Crystal; Symmetry; Case; Theory; Remark; Top optical phonon [cm-1]
NbFeSb half-Heusler; -; -; DFT (PBE); without LO-TO splitting; 258
Cu2NCl; C2, no. 5; -; PET-OMat-S (machine-learned potential); without LO-TO splitting; 532
PtNiSi; P63/mmc, no. 194; -; SevenNet-l3i5 (machine-learned potential); without LO-TO splitting; 383
Mo3InSe3; P63/m, no. 176; in the Mo3InTe3 lattice; PET-OMAD-S (machine-learned potential); without LO-TO splitting; 279
SrNbO3; Pm-3m, no. 221; under an applied pressure of 20 GPa; DFT (r2SCAN); without LO-TO splitting; 745
TlPbI3; Cmcm, no. 63; [001], [100] shear strain component = +4.5%; DFT (r2SCAN); without LO-TO splitting; 105
YSc2InN4; I-4m2, no. 119; (001) biaxial strain, ε = +1%; DFT (PBE); without LO-TO splitting; 507
Pd3TeO6; R3; -; DFT (PBEsol); without LO-TO splitting; 444